Simulation summary

Compound	Symmetry	System	Functional	Result
Cu2Ga2Te3S	C2	-	strained cells' levels (r2SCAN, without spin-orbit coupling)	hole deformation potential 2.0 eV
monoclinic NiAsO₃	P2₁/c, monoclinic	temperature: 300	DFT (PBEsol)	τ_4ph⁻¹/τ_tot⁻¹ of heat-carrying modes (300 K, BTE, PBEsol) 8.2 %; Λ_50 (PBEsol phonon BTE, 300 K) 11.1 nm